Calculated properties

orthorhombic Rb₂PbTe₂ [Ibam], +1.5% biaxial strain in the (001) plane, other dimensions held by DFT (r2SCAN) (remark: doubtful) → electron effective mass m* 0.97 m₀
SiSn [P3m1] by DFT-PBEsol (remark: doubtful: the gap is so narrow that the bands may be inverted) → electron effective mass m* 0.12 m₀
monoclinic Ag₃LaGa₂O₆ [C2/m] by DFT (r2SCAN) → electron effective mass m* 0.40 m₀
β-krypton difluoride by r2SCAN+rVV10 (remark: doubtful) → electron effective mass m* 1.09 m₀
rhombohedral Rb₅CuBiP [R3m] by DFT (r2SCAN) → electron effective mass m* 0.20 m₀
orthorhombic ordered Ba₀.₂₅Ca₀.₇₅O [Cmmm] by DFT-PBEsol → electron effective mass m* 0.55 m₀
orthorhombic Ag₂GeS₃ [Cmc2₁], +0.8% biaxial strain in the (100) plane by DFT-PBEsol → electron effective mass m* 0.10 m₀
monoclinic Cu₂HgSiSeS₂Te [Cm], +1% uniaxial strain along [001] by DFT-PBEsol (remark: doubtful) → electron effective mass m* 0.11 m₀
weberite-type Na₂NiCrF₇ by DFT-PBEsol → electron effective mass m* 2.42 m₀
ferroelectric orthorhombic hafnia, -2.25% uniaxial strain along [001], other dimensions held by DFT (r2SCAN) → electron effective mass m* 1.74 m₀
monoclinic LiNb₁₃O₃₃ [C2/m], +1.5% shear strain between [100] and [010] by HISS (remark: doubtful: the cells may differ in a second way, such as a distortion that only some of them made, so their differences needn't come from the stated change) → electron effective mass m* 0.86 m₀
triclinic C₆H₆In₂F₂Se₄ [P1̄], at 1 GPa by r2SCAN+D3(BJ) → electron effective mass m* 0.67 m₀